an α-In2Se3-type monolayer of In2Se3, at -4% biaxial strain, uniform polarization reversal at fixed lattice, starting with the fourfold metal below and sixfold above, s is the path length over all atoms; r2SCAN+rVV10 (remark: not checked against measurements); electrostatic potential step at s = 5.47 Å (vacuum above minus below) 1.41 V